First-principles data

tetragonal Ti5C4H [I4/m] by r²SCAN -> room-temperature resistivity 28.3 micro-ohm cm
cubic MgZr3N4 [Pm-3m] by r²SCAN -> room-temperature resistivity 16.8 micro-ohm cm
hexagonal ZrBeC [P63/mmc] by GGA-PBEsol -> room-temperature resistivity 6.8 micro-ohm cm
orthorhombic Sc3ZnAl7Ge [Pmmm] by r²SCAN -> room-temperature resistivity 10.6 micro-ohm cm
tetragonal AcNiGe3 [I4mm] by r²SCAN -> room-temperature resistivity 14.0 micro-ohm cm
orthorhombic Sc3P2S [Immm] by GGA-PBEsol -> room-temperature resistivity 13.3 micro-ohm cm
tetragonal Li2NdAgBi [P4/nmm] by r²SCAN -> room-temperature resistivity 40.8 micro-ohm cm
hexagonal DyCdGa [P63mc] by r²SCAN -> room-temperature resistivity 22.5 micro-ohm cm
tetragonal LuHfN2 [P4/mmm] by r²SCAN -> room-temperature resistivity 13.4 micro-ohm cm
rhombohedral Ti5Si2C3 [R-3m] by GGA-PBEsol -> room-temperature resistivity 15.5 micro-ohm cm
cubic zirconium mononitride by GGA-PBEsol -> room-temperature resistivity 11.1 micro-ohm cm [expt.: resistivity = 13.6 μΩ cm (NaCl type, 298 K)]
tetragonal Sc4O5 [I4/m] by r²SCAN -> room-temperature resistivity 29.9 micro-ohm cm
tetragonal PrB2C2 [P4/mbm] by r²SCAN -> room-temperature resistivity 15.9 micro-ohm cm
Ni5SiTe2 [I4/mmm] by r²SCAN -> room-temperature resistivity 37.0 micro-ohm cm
rhombohedral HfTiC2 [R-3m] by r²SCAN -> room-temperature resistivity 13.8 micro-ohm cm
tetragonal Mg2HfRh2Ag [P4/mmm] by r²SCAN -> room-temperature resistivity 11.3 micro-ohm cm
orthorhombic KCo2Al8Si [Cmmm] by r²SCAN -> room-temperature resistivity 12.3 micro-ohm cm
rhombohedral NaCa3Zr4N8 [R-3m] by GGA-PBEsol -> room-temperature resistivity 68.8 micro-ohm cm
orthorhombic TaVSi [Pnma] by r²SCAN -> room-temperature resistivity 25.3 micro-ohm cm
rhombohedral Sc2WB6 [R-3m] by r²SCAN -> room-temperature resistivity 11.8 micro-ohm cm
hexagonal Ti6Si2C [P-62m] by GGA-PBEsol -> room-temperature resistivity 19.0 micro-ohm cm
rhombohedral MgHf3B4C2 [R-3m] by GGA-PBEsol -> room-temperature resistivity 17.3 micro-ohm cm
tetragonal ErYSe2 [P4/mmm] by GGA-PBEsol -> room-temperature resistivity 28.7 micro-ohm cm
hexagonal La3Rh9SiB5 [P-62m] by r²SCAN -> room-temperature resistivity 30.5 micro-ohm cm